First-principles data

| formula | space group | case | method | remark | ⁷⁵As hyperfine principal component A$_1$ (ordered by increasing magnitude) [MHz] | principal HFCC A(⁷⁵As), intermediate in magnitude [MHz] | principal HFCC A(⁷⁵As), greatest in magnitude [MHz] |
|---|---|---|---|---|---|---|---|
| GaAs | - | (Sn$_\text{Ga}$–O$_\text{As}$) defect complex, charge +1, spin 1/2, about C3v symmetry, nucleus: As with 4 Ga at 2.45 to 2.46 Å, 6.26 Å from the atom with the most spin, mean of 3 alike | DFT-HSE06 | this charge is never the stable one; the isotropic part lacks core polarization; in a test radical the isotropic part was over 25% off the all-electron value | 14.2 | 15.2 | 37.9 |
| quartz (SiO$_2$) | P3$_2$21, No. 154 | (Zr$_\text{Si}$–As$_\text{Si}$) defect complex, charge 0, spin 1/2, about C1 symmetry, nucleus: As with 4 O at 1.72 to 1.86 Å, part of the defect and with the most spin | DFT-HSE06 | this charge is never the stable one; the isotropic part lacks core polarization; in a test radical the isotropic part was over 25% off the all-electron value | 3890 | 3928 | 4226 |